- a-SiO2 surface at a coverage of 4.1 OH/nm², band of the Si-O stretch of O bonded to Ru and Si (mixed with the Si-O stretch of OH bonded to Si; one mode per cell) at the reacting site before the step O-H* + O-Ru(EtCp)* → (O)2Ru* + EtCpH (earlier: Ru(EtCp)(dmpd) binds at O-H and loses dmpd as Hdmpd; dmpd = 2,4-dimethylpentadienyl), in-plane cell area of 1.5 nm²: r²SCAN+rVV10 (remark: one small patch, and a learned potential made the glass) mean bond distance of the stretching bonds 1.588 angstrom, Cartesian interatomic force constant along the bond 31.8 eV/Å², weight of the assigned motion in the band 64 %
- otherwise H-covered Si(110), band of the antisymmetric Si-Cl stretch of Cl bonded to Si (one mode per cell) at the reacting site after the step SiHCl3(g) → SiHCl2* + Cl* (at two bonded surface atoms (bare Ge and bare Ge)), 1.3 nm² cell: r²SCAN+rVV10 (remark: the product may have lower forms) mean bond distance of the stretching bonds 2.049 angstrom, Cartesian interatomic force constant along the bond 14.8 eV/Å²
- a-InGaZnO4 surface at a coverage of 6.9 OH/nm², band of the In-O stretch of OH bonded to Hf and In (one mode per cell) at the reacting site after the step O-HfCl3* + H2O → O-HfCl2(OH)* + HCl (earlier: HfCl4 binds at O-H and loses Cl as HCl), in-plane cell area of 1.2 nm²: r²SCAN+rVV10 (remark: one small patch, and a learned potential made the glass; other bonds also changed, which the equation doesn't show; the product may have lower forms) mean bond distance of the stretching bonds 2.111 angstrom, Cartesian interatomic force constant along the bond 8.0 eV/Å², weight of the assigned motion in the band 58 %